{"compound": "α-quartz silicon(IV) oxide", "space_group": "P3221", "system": "Zr-vacancy pair (ZrSi–VO), charge +1, spin 1/2, about C1 symmetry, nucleus: O with 2 Si at 1.60 to 1.61 Å, 3.83 Å from the atom with the most spin", "method": "DFT-HSE06", "remark": "this charge is never the stable one", "principal ¹⁷O hyperfine value (smallest in size) [MHz]": -2.24, "principal ¹⁷O hyperfine value (middle in size) [MHz]": -2.30, "principal ¹⁷O hyperfine value (largest in size) [MHz]": -4.35, "core-polarization part of the isotropic ¹⁷O hyperfine coupling [MHz]": 0.45}
{"compound": "monoclinic hafnium(IV) oxide", "system": "interstitial Ti (Ti_{i}), charge +1, spin 1/2, about Ci symmetry, nucleus: O with 4 Hf at 2.14 to 2.24 Å, 4.81 Å from the atom with the most spin, mean of 2 alike", "method": "DFT-HSE06", "principal ¹⁷O hyperfine value (smallest in size) [MHz]": -0.85, "principal ¹⁷O hyperfine value (middle in size) [MHz]": -0.89, "principal ¹⁷O hyperfine value (largest in size) [MHz]": -1.66, "core-polarization part of the isotropic ¹⁷O hyperfine coupling [MHz]": 0.12}
{"compound": "theta-aluminum(III) oxide", "system": "aluminum–oxygen divacancy (VAl–VO), charge +1, spin 1, on the Al site with 4 O at a mean 1.77 Å and the O site with 3 Al at a mean 1.83 Å, about C1 symmetry, nucleus: O with 4 Al at 1.80 to 2.03 Å, 2.63 Å from the atom with the most spin", "method": "DFT-HSE06", "principal ¹⁷O hyperfine value (smallest in size) [MHz]": -0.61, "principal ¹⁷O hyperfine value (middle in size) [MHz]": -0.63, "principal ¹⁷O hyperfine value (largest in size) [MHz]": -8.84, "core-polarization part of the isotropic ¹⁷O hyperfine coupling [MHz]": 2.08}
{"compound": "InGaZnO4", "space_group": "P2/m", "system": "W on In's site next to a vacancy of Ga, Ga and Zn ordered in rows, charge +2, spin 1, on the In site with 6 O at a mean 2.19 Å, about C1 symmetry, nucleus: O with 1 Ga at 1.88 Å and 1 Zn at 1.98 Å, 3.6 Å from the atom with the most spin", "method": "DFT-HSE06", "principal ¹⁷O hyperfine value (smallest in size) [MHz]": 38.4, "principal ¹⁷O hyperfine value (middle in size) [MHz]": 38.8, "principal ¹⁷O hyperfine value (largest in size) [MHz]": -147, "core-polarization part of the isotropic ¹⁷O hyperfine coupling [MHz]": 53.3}